We ran DFT-HSE06 on AlBa3O (Pm-3m, no. 221) and found that its D(E) averaged from about 0.4 eV below to about 0.4 eV above EF is 0.720 states/eV per atom, its G_VRH is 14.81 GPa, its Young's modulus E in the Hill approximation is 38.79 GPa, its elastic stiffness coefficient c11 is 48.53 GPa, its elastic stiffness coefficient c12 is 26.65 GPa and its elastic stiffness coefficient c44 is 18.15 GPa.